Simulation summary

Fe5B2P (I4/mcm, No. 140) | r2SCAN with spin-orbit coupling in second variation | orbital moment m_L of the most magnetic atom calculated with r²SCAN 0.041 μ_B
CoCr3Te6 (P-31m, No. 162) | r2SCAN with spin-orbit coupling in second variation | orbital moment m_L of the most magnetic atom calculated with r²SCAN 0.002 μ_B
FePt2 (I4/mmm, No. 139) | r2SCAN with spin-orbit coupling in second variation | orbital moment m_L of the most magnetic atom calculated with r²SCAN 0.045 μ_B
FeNi7 (P-6m2, No. 187) | r2SCAN with spin-orbit coupling in second variation | orbital moment m_L of the most magnetic atom calculated with r²SCAN 0.044 μ_B
SrMnBi2 (I4/mmm) | r2SCAN with spin-orbit coupling in second variation | orbital moment m_L of the most magnetic atom calculated with r²SCAN 0.070 μ_B
tetragonal copper manganese arsenide | r2SCAN with spin-orbit coupling in second variation | orbital moment m_L of the most magnetic atom calculated with r²SCAN 0.009 μ_B
VOI (Pmmn) | r2SCAN with spin-orbit coupling in second variation (remark: hardly tested for such a crystal) | orbital moment m_L of the most magnetic atom calculated with r²SCAN -0.025 μ_B
Mn2SnSb (Pnma, No. 62) | r2SCAN with spin-orbit coupling in second variation | orbital moment m_L of the most magnetic atom calculated with r²SCAN 0.016 μ_B
Mn2CoSi (P4/nmm) | r2SCAN with spin-orbit coupling in second variation | orbital moment m_L of the most magnetic atom calculated with r²SCAN 0.008 μ_B
V2MnBiPo2 (P-3m1) | r2SCAN with spin-orbit coupling in second variation | orbital moment m_L of the most magnetic atom calculated with r²SCAN 0.073 μ_B
Fe24BP11 (P-62m, No. 189) | r2SCAN with spin-orbit coupling in second variation | orbital moment m_L of the most magnetic atom calculated with r²SCAN 0.048 μ_B
LuFe3 (R-3m) | r2SCAN with spin-orbit coupling in second variation | orbital moment m_L of the most magnetic atom calculated with r²SCAN 0.031 μ_B
Y2W2Fe3Co12 (R-3m, No. 166) | r2SCAN with spin-orbit coupling in second variation | orbital moment m_L of the most magnetic atom calculated with r²SCAN 0.071 μ_B
Ba8Mn3Os4WO24 (R-3m, No. 166) | r2SCAN with spin-orbit coupling in second variation | orbital moment m_L of the most magnetic atom calculated with r²SCAN 0.020 μ_B
Mn7Ir4Ga (I-4m2, No. 119) | r2SCAN with spin-orbit coupling in second variation | orbital moment m_L of the most magnetic atom calculated with r²SCAN 0.020 μ_B
Hf2FeAl3 (P6_3/mmc, No. 194) | r2SCAN with spin-orbit coupling in second variation | orbital moment m_L of the most magnetic atom calculated with r²SCAN 0.076 μ_B